{"formula": "clean Mo(110) vs. amorphous SiO2 with 4.1 OH/nm²", "case": "initial uptake of HfCl4 after the inhibitor pyridine (100 Pa; a full layer wherever it stays), under 10 Pa of precursor", "xc": "transition-state theory on optB88-vdW//r2SCAN+rVV10 (no better than guessing on published processes)", "remark": "r2SCAN+rVV10 missed its lab check on sticking probabilities; first steps on ideal surfaces, not a film's selectivity; one patch of a glass that a learned potential made; the limits are for a further step that takes 1 s or no time; the slab has a lower form; this approach missed its lab check on selectivity", "lower limit of log10 r_uptake(Mo(110)) − log10 r_uptake(SiO2) at 150 °C": -16.6, "lower limit of log10 r_uptake(Mo(110)) − log10 r_uptake(SiO2) at 250 °C": -16.7, "lower limit of log10 r_uptake(Mo(110)) − log10 r_uptake(SiO2) at 350 °C": -16.7, "upper estimate of log10 of the uptake rate on Mo(110) relative to SiO2 at 150 °C": -13.0, "upper estimate of log10 of the uptake rate on Mo(110) relative to SiO2 at 250 °C": -11.3, "upper estimate of log10 of the uptake rate on Mo(110) relative to SiO2 at 350 °C": -10.1}